HSE06 predicts that Zr on Y's site next to a vacancy of O in cubic Y2O3 (space group Ia-3) (charge 0, spin 1/2, on the Y site with 6 O at a mean 2.28 Å, about C1 symmetry, nucleus: O with 1 Zr at 2.14 Å and 3 Y at 2.24 to 2.30 Å, 2.14 Å from the atom with the most spin) has a smallest-magnitude principal value of the ¹⁷O hyperfine tensor of -0.03 MHz, an oxygen-17 hyperfine interaction tensor eigenvalue with the middle absolute value of -0.70 MHz, a ¹⁷O A-tensor eigenvalue of largest magnitude of -11.7 MHz and a core correction A$_{1c}$ to the ¹⁷O Fermi-contact hyperfine coupling of 1.99 MHz.
HSE06 gives N on O's site next to Zn on Sn's site in rutile SnO2 (space group P42/mnm) (charge 0, spin 1/2, about C1 symmetry, nucleus: O with 3 Sn at 2.05 to 2.08 Å, 2.8 Å from the atom with the most spin) a smallest-magnitude principal value of the ¹⁷O hyperfine tensor of -4.28 MHz, an oxygen-17 hyperfine interaction tensor eigenvalue with the middle absolute value of -4.80 MHz, a ¹⁷O A-tensor eigenvalue of largest magnitude of -18.5 MHz and a core correction A$_{1c}$ to the ¹⁷O Fermi-contact hyperfine coupling of 3.48 MHz.
HSE06 predicts that the hafnium-magnesium pair (Hf$_\text{Zr}$–Mg$_\text{Zr}$) in monoclinic ZrO$_2$ (space group P2$_1$/c, monoclinic) (charge -1, spin 1/2, about C1 symmetry, nucleus: O with 3 Zr at 2.03 to 2.18 Å, 2.87 Å from the atom with the most spin) (remark: this charge is never the stable one) has a smallest-magnitude principal value of the ¹⁷O hyperfine tensor of 0.12 MHz, an oxygen-17 hyperfine interaction tensor eigenvalue with the middle absolute value of 0.47 MHz, a ¹⁷O A-tensor eigenvalue of largest magnitude of -15.4 MHz and a core correction A$_{1c}$ to the ¹⁷O Fermi-contact hyperfine coupling of 4.30 MHz.
HSE06 predicts that the titanium-vacancy pair (Ti$_\text{Hf}$–V$_\text{O}$) in polar orthorhombic HfO$_2$ (space group Pca2$_1$, orthorhombic) (charge -2, spin 1, on the O site with 4 Hf at a mean 2.18 Å, about C1 symmetry, nucleus: O with 3 Hf at 2.02 to 2.15 Å, 3.5 Å from the atom with the most spin) (remark: the electron may be partly the host's own) has a smallest-magnitude principal value of the ¹⁷O hyperfine tensor of -2.03 MHz, an oxygen-17 hyperfine interaction tensor eigenvalue with the middle absolute value of -2.13 MHz, a ¹⁷O A-tensor eigenvalue of largest magnitude of -4.74 MHz and a core correction A$_{1c}$ to the ¹⁷O Fermi-contact hyperfine coupling of 0.56 MHz.